DFT results

We ran r2SCAN+rVV10 on MnS6Tl2Zr2 (C2/m, #12) and found that its electron effective mass is 1.00 m_0. When Ni(O2)2F2 (Pca21) is calculated with r2SCAN+rVV10, the electron effective mass is 28.00 m_0. We ran DFT-r2SCAN on LiO3PbRb (P21/m, #11) and found that its electron effective mass is 0.48 m_0. When K2Te3Zr (P21/c, #14) is calculated with r2SCAN+rVV10, the electron effective mass is 0.45 m_0.